## a shorted capacitor of polar (Pca21) Hf0.5Zr0.5O2 (001) between W(110) electrodes, 8 cation planes thick, ordered alloy, bcc W strained to fit the film, abrupt single-domain model, polarization counted from cubic fluorite, with Ta in place of all the outermost cations and 1/2 O added for each outermost cation at its top interface, polarized away from the top interface, at the interface that the polarization points away from
r2SCAN+rVV10 results
remark: not checked against measurements; the film reconstructed here
interface distance d from the film's terminal cations to the electrode's first atomic layer: 2.78 Å
interface-plane rumpling on the electrode side: 0.32 Å
σ_Bader (electrode half next to the interface): 5.00 e/nm²
mean O Bader charge (outermost O sites of the film): -1.21 e
Δz_max of the film's O beyond its outermost cations: 1.44 Å

## a shorted capacitor of wurtzite AlN (0001) between WSi2(110) electrodes, 8 cation planes thick, tetragonal WSi2 strained to fit the film, abrupt single-domain model, at the interface that the polarization points away from
r2SCAN+rVV10 results
remark: not checked against measurements; an electrode reconstructed
interface distance d from the film's terminal cations to the electrode's first atomic layer: 2.70 Å
interface-plane rumpling on the electrode side: 1.18 Å
σ_Bader (electrode half next to the interface): 5.11 e/nm²
mean N Bader charge (outermost N sites of the film): -2.27 e
Δz_max of the film's N beyond its outermost cations: 0.76 Å